Q: What does DD-PBE0 on HSE06 geometries give for a complex of a B-on-Al substitution and a Mg-on-Al substitution in wurtzite AlN (charge 0, spin 1/2, about Cs symmetry, nucleus: Mg with 4 N at 2.02 to 2.12 Å, part of the defect, 3.08 Å from the atom with the most spin)?
A: The magnesium-25 quadrupole coupling constant eQV_zz/h is -5.62 MHz and the atomic spin population (Voronoi partitioning) is 0.000 electrons.

Q: What does HSE06 give for a complex of a F-on-O substitution and a Ga-on-Mg substitution in cubic MgO [Fm-3m] (charge +1, spin 1/2, about C4v symmetry, nucleus: Mg with 1 F at 1.95 Å and 5 O at 1.99 to 2.10 Å, 4.49 Å from the atom with the most spin) (remark: this charge is never the stable one)?
A: The magnesium-25 quadrupole coupling constant eQV_zz/h is -3.20 MHz, the quadrupolar asymmetry parameter η_Q is 0.00, the atomic spin population (Voronoi partitioning) is 0.003 electrons, the s-orbital spin population in the atom's PAW sphere is 0.001 electrons and the atomic p spin population ρ_p (PAW sphere) is 0.001 electrons.

Task: estimate the HSE06 result for a complex of a Mg-on-Si substitution and a S-on-O substitution in α-quartz SiO2 [P3221] (charge +1, spin 1/2, about C1 symmetry, nucleus: Mg with 4 O at 1.84 to 2.16 Å, part of the defect, 3.45 Å from the atom with the most spin) (remark: this charge is never the stable one).
Answer: magnesium-25 quadrupole coupling constant eQV_zz/h 21.1 MHz, quadrupolar asymmetry parameter η_Q 0.63 and atomic spin population (Voronoi partitioning) -0.001 electrons

Q: What does DD-PBE0 on HSE06 geometries give for a complex of a Hf-on-Al substitution and a Mg-on-Al substitution in theta-Al2O3 (charge -1, spin 1/2, on the Al site with 6 O at a mean 1.93 Å and the Al site with 6 O at a mean 1.93 Å, about C1 symmetry, nucleus: Mg with 6 O at 1.97 to 2.19 Å, part of the defect, 3.15 Å from the atom with the most spin)?
A: The magnesium-25 quadrupole coupling constant eQV_zz/h is 6.41 MHz and the atomic spin population (Voronoi partitioning) is 0.000 electrons.

Task: estimate the HSE06 result for a complex of an Al-on-Ga substitution and a Mg-on-Ga substitution in β-Ga2O3 (charge +1, spin 1, on the Ga site with 6 O at a mean 2.00 Å and the Ga site with 6 O at a mean 2.00 Å, about C1 symmetry, nucleus: Mg with 6 O at 1.96 to 2.16 Å, part of the defect, 2.14 Å from the atom with the most spin).
Answer: magnesium-25 quadrupole coupling constant eQV_zz/h -10.4 MHz, quadrupolar asymmetry parameter η_Q 0.71, atomic spin population (Voronoi partitioning) -0.007 electrons, s-orbital spin population in the atom's PAW sphere -0.002 electrons, atomic p spin population ρ_p (PAW sphere) -0.002 electrons and N_d↑ − N_d↓ in the atom's PAW sphere -0.001 electrons

Q: What does DD-PBE0 on HSE06 geometries give for a complex of a Mg-on-Si substitution and a Sc-on-Si substitution in 4H-SiC [P63mc] (4H polytype, charge +1, spin 2, on the hexagonal site of Si and the quasi-cubic site of Si, about Cs symmetry, nucleus: Mg with 4 C at 2.09 to 2.15 Å, part of the defect, 5.08 Å from the atom with the most spin) (remark: the ground state is unsure)?
A: The magnesium-25 quadrupole coupling constant eQV_zz/h is -0.91 MHz and the atomic spin population (Voronoi partitioning) is 0.151 electrons.

Q: What does r²SCAN on HSE06 geometries give for Mg on Si's site next to Ti on Si's site in beta-Si3N4 [P63/m] (charge -1, spin 1/2, about C1 symmetry, nucleus: Mg with 4 N at 1.93 to 2.02 Å, part of the defect, 2.02 Å from the atom with the most spin)?
A: The magnesium-25 quadrupole coupling constant eQV_zz/h is 7.84 MHz and the atomic spin population (Voronoi partitioning) is -0.002 electrons.

Q: What does DD-PBE0 on HSE06 geometries give for Mg on C's site next to S on C's site in C [Fd-3m] (charge +1, spin 1/2, about C3v symmetry, nucleus: Mg with 9 C at 1.82 to 2.24 Å and 1 S at 2.16 Å, part of the defect, 1.82 Å from the atom with the most spin)?
A: The magnesium-25 quadrupole coupling constant eQV_zz/h is 24.4 MHz and the atomic spin population (Voronoi partitioning) is 0.055 electrons.

Q: What does DD-PBE0 on HSE06 geometries give for Mg on In's site next to Mo on In's site in bixbyite In2O3 [Ia-3] (charge +1, spin 1/2, on the In site with 6 O at a mean 2.18 Å and the In site with 6 O at a mean 2.19 Å, about C1 symmetry, nucleus: Mg with 5 O at 2.04 to 2.18 Å, part of the defect, 3.45 Å from the atom with the most spin)?
A: The magnesium-25 quadrupole coupling constant eQV_zz/h is 8.24 MHz and the atomic spin population (Voronoi partitioning) is 0.001 electrons.

Q: What does r²SCAN on HSE06 geometries give for a complex of a C-on-N substitution and a Mg-on-B substitution in h-BN [P63/mmc] (at the measured lattice, charge +1, spin 1/2, about Cs symmetry, nucleus: Mg with 3 N at 2.01 to 2.10 Å and 1 C at 2.10 Å, part of the defect, 2.01 Å from the atom with the most spin)?
A: The magnesium-25 quadrupole coupling constant eQV_zz/h is -13.3 MHz and the atomic spin population (Voronoi partitioning) is 0.014 electrons.

Task: estimate the r²SCAN on HSE06 geometries result for Mg at an interstitial site in diamond cubic Si (charge +1, spin 1/2, about Td symmetry, nucleus: Mg with 10 Si at 2.50 to 2.78 Å, part of the defect and with the most spin) (remark: probably depends on the cell's size; sensitive to the k-mesh).
Answer: magnesium-25 quadrupole coupling constant eQV_zz/h 0.00 MHz and atomic spin population (Voronoi partitioning) 0.097 electrons